1. Pt(001)/P4mm-PbTiO3(001)/Pt(001) junction in short circuit, 17 cation planes thick, ending in PbO, fcc Pt strained to fit the film, abrupt single-domain model, planes counted from the interface that the polarization points away from: r2SCAN+rVV10 (remark: not checked against measurements) local density of states at the Fermi energy in cation plane 1 0.13 per eV per cation, local density of states at the Fermi energy in cation plane 2 0.033 per eV per cation, local density of states at the Fermi energy in cation plane 3 0.0048 per eV per cation, local density of states at the Fermi energy in cation plane 4 0.0012 per eV per cation, local density of states at the Fermi energy in cation plane 5 0.00014 per eV per cation, local density of states at the Fermi energy in cation plane 6 4.5e-05 per eV per cation
2. a shorted capacitor of wurtzite Al0.67Sc0.33N (0001) between Pt(111) electrodes, 8 cation planes thick, ordered alloy with zigzag chains of the rarer cation, fcc Pt strained to fit the film, abrupt single-domain model, with Si in place of all the outermost cations at its top interface, polarized toward the top interface, planes counted from the interface that the polarization points away from: r2SCAN+rVV10 (remark: not checked against measurements; an electrode reconstructed) local density of states at the Fermi energy in cation plane 1 0.022 per eV per cation, local density of states at the Fermi energy in cation plane 2 0.0037 per eV per cation, local density of states at the Fermi energy in cation plane 3 0.00040 per eV per cation, local density of states at the Fermi energy in cation plane 4 9.1e-05 per eV per cation, local density of states at the Fermi energy in cation plane 5 9.2e-05 per eV per cation, local density of states at the Fermi energy in cation plane 6 0.00054 per eV per cation